- amorphous InGaZnO_x (In/Ga/Zn molar ratio 2/1/1), O atom (neighbours Ga at 1.84 Å (which has 3 O), Ga at 1.85 Å (4 O), In at 2.32 Å (5 O); 2.38 Å from the defect) at an O vacancy holding one H (charge -1; as H on metal; the missing O was bonded to 1 In, 1 Ga and 2 Zn; nearest metals In at 1.8 Å, Zn at 2.0 Å, Zn at 2.3 Å, Ga at 2.7 Å and Ga at 3.5 Å): DFT (r2SCAN) (remark: such values missed their lab check; a learned potential made the glass; it may ionize in a larger cell; metals trap two of the electrons, and in HSE06 such forms are almost never as stable as charge +1) ¹⁷O QCC (C_Q) 4.27 MHz, quadrupole asymmetry parameter η 0.45
- free-standing (10-10)-cut membrane of corundum-structured Al2O3 (R-3c) comprising 12 cationic layers, Miller indices referred to a 4.8 × 4.8 × 13.0 Å cell, under -2% biaxial strain, clean surfaces: LDA on r2SCAN+rVV10 geometries (remark: not checked against measurements) surface energy (mean of both faces, relative to the equally strained crystal) 2.5 J/m2, energy relative to the bulk α (corundum, R-3c) phase without strain 411.9 meV per cation, energy of the equally strained crystal that it was cut from relative to the bulk α (corundum, R-3c) phase without strain 20.0 meV per cation, unsigned vacuum potential jump ΔV_vac between opposite faces 0.00 eV
- bare Mo(110), C atom (in C2H5S; bonded to 2 H, C and S) of the adsorbed product of the step EtSH → SEt* + H* (EtSH dissociates at a bond to H), coverage 0.89 per nm²: RPBE ΔSCF on r2SCAN+rVV10 geometries (remark: its lab check passed, but had no case like this; the product may have lower forms) carbon 1s electron binding energy below the Fermi level after calibration against a single experimental peak 284.95 eV
- polar orthorhombic (Pca21) ZrO2 with Sc on 6.25% of the cation sites and compensating vacancies on 1.56% of the O sites, (111) film at -1% biaxial strain, one quasi-random Zr30Sc2O63 cell, uniform polarization reversal with the polar and spacer layers swapping roles: DFT-PBEsol (remark: the same calculation in r2SCAN+rVV10 missed its lab check; real films switch at far lower fields) theoretical intrinsic coercivity from the steepest slope of the polarization-reversal path, forward 8.4 MV/cm, intrinsic coercive field from the maximum slope of the switching path, backward 6.9 MV/cm
- the reaction CH3CH(CH3)OH* → CH3CH(CH2)OH* + H* on Cu(111): rev-vdW-DF2 (remark: this method missed its lab check) forward activation barrier from the adsorbed reactant 1.48 eV, TS energy vs. gas-phase reactant 0.94 eV
- gas-phase reaction LaF3 + NH3 → LaF2(NH2) + HF: PBE0-D3(BJ) (remark: not checked against measurements) 298 K reaction enthalpy 136.7 kJ mol⁻¹, ΔS(298 K, 1 bar) for the reaction 5 J/(mol K)
- hydrogenated amorphous silicon carbide (SiC:H) with 42% H (modelled as Si40C44H60), one Cl2 molecule, at one cell's lowest site, centred 2.17 Å from the nearest atom of the undisturbed glass, closest contact Cl to H 1.90 Å, at rest: r2SCAN+rVV10 (remark: the glass is a bond-switching model; for the intact gas, which may also react with the glass) net molecular charge (Bader) -0.24 e, internuclear distance of the molecule's bond 2.096 Å, max. atomic displ. (host atoms) 0.68 Å, deformation energy of the glass 0.23 eV
- wurtzite GaN in P63mc, Ag on Ga's site, net spin 3 μB at charge +1 and 2 μB at charge 0: DFT (r2SCAN) (remark: such barriers missed their lab check, and real ones can be far lower) non-radiative electron-capture barrier by Marcus theory, starting from charge state +1 2.40 eV, classical barrier for hole capture at charge state 0 (configuration-coordinate diagram) 0.00 eV, Marcus hole-capture barrier, q = 0 0.00 eV
- cation-deficient rocksalt Al0.75Sc0.25N with 18.8% Ge and 6.25% compensating vacancies on the cation sublattice, 0 GPa, Al24Sc12Ge9N48 quasirandom supercell, single configuration: r2SCAN+rVV10 Al effective coordination number 5.6, mean bond distance of Al to its bonded neighbours 2.046 Å, Sc effective coordination number 5.8, mean bond distance of Sc to its bonded neighbours 2.168 Å, Ge effective coordination number 5.3, mean bond distance of Ge to its bonded neighbours 1.994 Å
- gas-phase reaction CH3CHNC(CH3)NC(CH2)CH3 → CH3C(CH2)NCCH3 + CH3CHN: a collision-limit estimate on r2SCAN-D4//PBE0-D3(BJ) with Lindemann falloff (remark: not checked against measurements) log10 of the upper limit to the rate constant in s⁻¹ at 300 °C in 100 Pa of N2 -7.5
- amorphous In-Ga-Zn oxide (In:Ga:Zn = 5:1:6), H that isn't a hydroxyl's at an O vacancy holding one H (charge 0; with one electron trapped on metals): DFT (r2SCAN) (remark: not checked against measurements; a learned potential made the glass; such forms are almost never the stable ones; most sites may ionize in a larger cell; some sites aren't minima in HSE06) ¹H hyperfine Fermi contact term (6-site average) 86 MHz, lowest isotropic hyperfine constant of ¹H across 6 sites 11 MHz, maximum isotropic ¹H hyperfine coupling constant over 6 sites 324 MHz, variability (1 SD) of the Fermi contact term of the ¹H hyperfine interaction across 6 sites 119 MHz
- the gas-phase dissociative electron attachment e⁻ + CHCl2Br → CHClBr + Cl⁻: r2SCAN-D4//ωB97X-D3(BJ) (remark: not checked against measurements) thermochemical onset at 0 K -0.57 eV
- reaction TiBr4(g) + 9/2 SiH2Cl2(g) → TiSi(s) + 3 SiHCl3(g) + 1/2 SiBr2(g) + 3/2 H2(g) + 3 HBr(g): rev-vdW-DF2 (remark: this method missed its lab check, putting depositions too far uphill) reaction energy (electronic) 2.92 eV, Gibbs reaction energy at 200 °C, all gases at 1 bar each 1.50 eV, Gibbs reaction energy at 300 °C, all gases at 1 bar each 1.24 eV, Gibbs reaction energy at 400 °C, all gases at 1 bar each 0.98 eV
- single gas-phase pair of neutral He and Ru atoms, sign convention: + for a positive Ru end, state: lowest found: scalar-relativistic r2SCAN dipole at 2.2 Å internuclear separation -1.29 D, dipole at 2.4 Å internuclear separation -0.97 D, dipole at 2.6 Å internuclear separation -0.72 D, dipole at 2.8 Å internuclear separation -0.51 D, dipole at 3 Å internuclear separation -0.36 D
- free-standing monolayer 2H-WS2 with V replacing W beside a missing S atom: hybrid DFT (HSE06) (remark: a hybrid suits the metal reservoir poorly; a lower bound, as the guest's own compounds aren't counted; not checked against measurements) E_f (q = 0, W-rich, μ_V = μ(bcc V)) 1.52 eV, E_f (q = 0, S-rich, μ_V = μ(bcc V)) 0.15 eV
- glassy Ga2O3, O atom (bonded to 3 Ga at 1.86 to 1.97 Å), defect-free, melt-quenched sample 1: HSE06 on r2SCAN geometries (remark: such values missed their lab check; a learned potential made the glass) ¹⁷O QCC (C_Q) 3.99 MHz
- the gas-phase dissociative electron attachment e⁻ + Ta(NtBu)(NMe2)3 → Ta(NMe2)3⁻ + NtBu: r2SCAN-D4//ωB97X-D3(BJ) (remark: not checked against measurements) thermochemical onset at 0 K 6.11 eV
- Zn/Ta co-doped rocksalt GaN with 33.3% Zn and 16.7% Ta on the cation sites, 0 GPa, Ga24Zn16Ta8N48 quasirandom supercell, single configuration: r2SCAN+rVV10 average QTAIM atomic charge of Ga 1.73 e, average QTAIM atomic charge of Ta 2.63 e, average QTAIM atomic charge of Zn 1.19 e, average QTAIM atomic charge of N -1.70 e
- electron-impact dissociative attachment of MnOF2 gas forming MnOF and F⁻: B2GP-PLYP-D3(BJ)//ωB97X-D3(BJ) (remark: not checked against measurements; the double hybrid and the other functionals disagree; spin-contaminated) thermochemical onset at 0 K 0.06 eV
- hexagonal La2O3(0001) hydroxylated to 10.0 OH groups/nm², Hf atom (in C6H16HfN2; bonded to 2 N, and to 3 O of the surface) of the adsorbed product of the step O-H* + O-Hf(NEtMe)3* → (O)2Hf(NEtMe)2* + HNEtMe (earlier: Hf(NEtMe)4 binds at O-H and loses NEtMe as HNEtMe), at a coverage of 0.83/nm²: r2SCAN ΔSCF on r2SCAN+rVV10 geometries (remark: not checked against measurements; one of several forms of this termination; the surface is metastable, as it has a lower form; the product may have lower forms; less sure for a transition metal in a compound) initial-state part of the Hf 4f7/2 shift (relative to Hf bonded to 4 N in gaseous Hf(NEtMe)4) -1.01 eV
- Ag adatom on suspended graphene with a double vacancy in which 4 of the edge carbons are substituted by N, at the global energy minimum: r2SCAN+rVV10 atom-to-midplane distance of the sheet 0.37 Å, Bader charge of Ag 0.91 e, Hirshfeld spin moment of Ag 0.42 μB, net magnetic moment (spin) 1 μB, shortest Ag-N distance 2.02 Å
- wurtzite ZnO in P63mc, Ru on Zn's site, charge +1, spin 5/2, about C3v symmetry, nucleus: Zn with 4 O at 1.95 to 2.02 Å, 3.29 Å from the atom with the most spin, mean of 3 alike: DD-PBE0 on HSE06 geometries quadrupole coupling constant of ⁶⁷Zn 11.2 MHz, spin density integrated over the atom's Voronoi cell 0.006 electrons
- gas-phase reaction WBr4 + NH3 → WBr3(NH2) + HBr: transition-state theory on PBE0-D3(BJ) (remark: not checked against measurements; the barrier from the reactants' complex may be much higher) log10 of the pseudo-first-order rate constant in s⁻¹ at 100 Pa of co-reactant and 200 °C -2.6, log10 of the pseudo-first-order rate constant in s⁻¹ at 100 Pa of co-reactant and 300 °C -1.5, log10 of the pseudo-first-order rate constant in s⁻¹ at 100 Pa of co-reactant and 400 °C -0.7
- (10-10)-plane 180° domain wall of wz-AgI, zigzag inversion domain boundary IDB*: HSE06 on r2SCAN+rVV10 geometries (remark: not checked against measurements; small changes of the gap are unreliable) computed bandgap (of a single domain, on the supercell's k-mesh) 2.5 eV, computed bandgap (with the walls, on the supercell's k-mesh) 2.4 eV, VBM position relative to the single-domain VBM -0.04 eV, conduction band edge relative to a single domain's -0.15 eV
- otherwise clean Si(001)-2×1, with one C atom just under the site, reaction BH2* → BH* + H* (decomposition of an adsorbed fragment; the group's H moves to a surface Si atom that is three or more bonds from its site, and its B atom bonds to a surface Si atom that is two bonds from its site) at the two atoms of one dimer (Si-BH2 and Si-H), 2.36 nm² cell: r2SCAN+rVV10 (remark: the surface rearranged as it relaxed) formed H-Si bond length in the final state (FS) 1.49 Å, formed B-Si bond length in the final state (FS) 2.03 Å
- m-HfO2, C-C pair (C_O–C_O), charge +1, spin 1/2, on the O site with 3 Hf at a mean 2.08 Å and the O site with 3 Hf at a mean 2.08 Å, about C1 symmetry, nucleus: C with 1 C at 1.30 Å and 3 Hf at 2.22 to 2.67 Å, part of the defect, 1.3 Å from the atom with the most spin: r2SCAN on HSE06 geometries spin density integrated over the atom's Voronoi cell 0.257 electrons
- hydroxylated bixbyite In2O3(111), with 3.4 bridging OH per nm², surface O atom (bonded to H and 3 In; donating an H bond to S; 0.9 Å below the adsorbate-free surface's top heavy atom) beside reacted EtSH (split into C2H5S (on In) and H (on O)), coverage 0.56 per nm²: r2SCAN ΔSCF on r2SCAN+rVV10 geometries (remark: its lab check passed, but had no case like this; other products may be lower) O 1s binding energy (referenced to the vacuum level of the adsorbate-free surface, calibrated to one measured line) 535.86 eV, O 1s core-level shift with respect to the substrate line 1.99 eV, O 1s BE shift from the substrate line (initial-state part only) 1.23 eV, relaxation contribution to the O 1s chemical shift with respect to the substrate peak 0.76 eV
- interstitial Cl in amorphous In-Ga-Zn oxide (In:Ga:Zn = 3:2:1), at a site where it rests at charge -1 as a chloride ion, with Cl bonded to Ga at 2.44 Å, In at 2.55 Å, In at 2.69 Å, Fermi level at the conduction band minimum, against ½Cl2: HISS (remark: a learned potential made the glass; not checked against measurements; one site in one model) energy of formation for charge state -1 -0.79 eV
- amorphous In-Ga-Zn oxide (In:Ga:Zn = 1:1:4), O atom (bonded to 1 In, 1 Ga and 2 Zn; 3.41 Å from the defect) at an O vacancy holding one H (charge +1; as H on metal; the missing O was bonded to 1 In, 1 Ga and 1 Zn; nearest metals In at 1.8 Å, Zn at 2.5 Å, Ga at 2.6 Å, In at 3.2 Å and Zn at 3.4 Å): LAK on r2SCAN geometries (remark: such values missed their lab check; a learned potential made the glass) ¹⁷O QCC (C_Q) -2.75 MHz
- amorphous InGaZnO_x (In/Ga/Zn molar ratio 1/3/2), O atom (bonded to 1 In and 2 Ga; 3.01 Å from the defect) at an O vacancy (charge +2; the missing O was bonded to 1 In, 1 Ga and 2 Zn; nearest metals In at 2.4 Å, Zn at 2.5 Å, Zn at 2.8 Å, Ga at 3.0 Å and Ga at 3.3 Å): HSE06 on r2SCAN geometries (remark: such values missed their lab check; a learned potential made the glass) ¹⁷O QCC (C_Q) 4.55 MHz
- OH⁻-induced Si–Si cleavage of SiH2(OH)-SiH2F in water (cluster model for Si), extra explicit waters: 3, etchant: 1 M, mechanism: associative: ωB97M-V/SMD//B3LYP-D4 (remark: this method missed its lab check) relative Gibbs energy of the pre-reactive complex (25 °C, separated reactants as zero) -13.0 kJ mol⁻¹, ΔG_TS1 referenced to the separate reactants (Si–O bond making and H transfer, T = 25 °C) 30.6 kJ mol⁻¹, Gibbs free energy of the first intermediate (adduct) relative to the separated reactants at 25 °C -10.7 kJ mol⁻¹, ΔG_TS2 (Si-Si breaking, T = 25 °C, relative to the free reactants) 9.3 kJ mol⁻¹, ΔG of the second intermediate vs. separated reactants (bond broken, new group bound to the center, 25 °C) -19.2 kJ mol⁻¹, TS3 free energy referenced to the free reactants (H transfer, 25 °C) -14.7 kJ mol⁻¹
- CF adsorbed on bare Si(100), with buckled dimers (p(2×2)), coverage 0.85 per nm², intact: r2SCAN+rVV10 (remark: at best metastable, as a reacted form is lower in r2SCAN+rVV10) shortest bond length between an C atom of the adsorbate and an Si atom of the surface 1.83 Å, largest Δd(C-F) on adsorption 0.053 Å